Calculated properties

Task: estimate the r²SCAN+rVV10 result for the (110) surface plane of cubic Rb₂LiDyBr₆ [#225] (terminated by half a layer of Br over Rb₂LiDyBr₂).
Answer: γ_surf 0.25 J/m2

Q: What does r²SCAN+U give for the (102̄) surface plane of Tutton salt Rb₂Mn(SO₄)₂·6H₂O (terminated by H over H and H)?
A: The depth of empty surface states below the conduction band minimum is 0.11 eV and the isotropic part of the surface stress tensor (positive for tension) is 0.4 N/m.

Q: What does r²SCAN give for the (110) surface plane of tetragonal ErZrSb [#139] (terminated by Zr over ErSb and, on the other side, terminated by ErSb over Zr)?
A: The mean surface energy γ is 1.24 J/m2 and the half the trace of the mean surface stress tensor (tensile positive) is 1.1 N/m.

Task: estimate the r²SCAN result for the (010) surface of BaMg2Pt [Cmcm] (ending in Ba over 2 Mg).
Answer: isotropic part of the surface stress tensor (positive for tension) 0.5 N/m

Q: What does r²SCAN+rVV10 with HSE06 band edges give for V_{As} in trigonal Ge₂As₂Se₅ [#164] (in the growth that favours it most) (remark: By its imaginary polar vibration the perfect crystal would distort at 0 K, and these numbers are for the undistorted form; Its formation energy is below zero at every Fermi level, so either the crystal takes up this defect in bulk, or a competing phase that would limit it isn't listed)?
A: The formation energy in the 0 charge state with the Fermi level at the valence band maximum is -0.51 eV, the formation energy in the -1 charge state with the Fermi level at the valence band maximum is -0.51 eV, the formation energy in the -2 charge state with the Fermi level at the valence band maximum is -0.50 eV and the formation energy in the -3 charge state with the Fermi level at the valence band maximum is -0.49 eV.

Task: estimate the HSE06 result for monoclinic In₂Te₅ [#15].
Answer: computed band gap of the monolayer 1.79 eV

Q: What does DD-RSH-CAM give for P_{O} in t-ZrO₂ (remark: further charges may be stable)?
A: The E(+1/+3) - E_VBM is 3.79 eV, the E_CBM - E(+1/+3) is 2.86 eV, the E(−1/+1) - E_VBM is 4.31 eV and the E_CBM - E(−1/+1) is 2.35 eV.

Task: estimate the r²SCAN+rVV10 result for CsAg3Se2 [C2/m].
Answer: E_above_hull 0.0 meV/atom, crystal binding energy relative to isolated atoms 3.15 eV atom⁻¹ and density 6.65 g/cm3

Task: estimate the r²SCAN result for the (Ag_In + In_Ag) defect complex in rhombohedral AgInS₂ [#166] (charge: 0).
Answer: close anti-site pair energy 0.89 eV

Task: estimate the r²SCAN result for the (110) surface plane of cubic (NH₄)₂NaInF₆ [#225] (terminated by 2 F over 2 H, from the bulk band edges).
Answer: ionization energy 8.90 eV

Task: estimate the HSE06 result for Liᵢ in orthorhombic BaF₂ [#62] (remark: further charges may be stable).
Answer: E(0/+1) - E_VBM 8.48 eV and E_CBM - E(0/+1) 0.64 eV

Task: estimate the HSE06 result for the (010) surface plane of orthorhombic In₅As₃S₃ [#25] (terminated by InAs over InS, from the bulk band edges).
Answer: E_vac − E_CBM 4.44 eV

Task: estimate the HSE06 result for the (112̄0) surface plane of rhombohedral ordered ZnSe₀.₂₅S₀.₇₅ [#160] (terminated by Zn₄SeS₃ over Zn₄SeS₃, from the bulk band edges).
Answer: ionization energy 6.29 eV

Q: What does r²SCAN give for the (001) surface plane of monoclinic Ba₈NiPdAu₂ [#10] (terminated by 2 Ba over NiPd and, on the other side, terminated by 2 Ba over 2 Au)?
A: The mean surface energy γ is 0.50 J/m2 and the half the trace of the mean surface stress tensor (tensile positive) is 0.4 N/m.

Task: estimate the HSE06 result for the O_{S}-N_{S} complex in molybdenite (MoS₂) [#194].
Answer: total magnetisation (charge state -1) 0 Bohr magnetons

Task: estimate the HSE06 result for the V_{Se}-O_{Se} complex in 2H-WSe₂.
Answer: E_bind for Fermi level at the valence band maximum (energy released on pairing) 0.24 eV, E_bind for Fermi level in the middle of the gap (energy released on pairing) 0.24 eV, E_bind for Fermi level at the conduction band minimum (energy released on pairing) 0.25 eV and E_bind for neutral pair from neutral constituents (energy released on pairing) 0.24 eV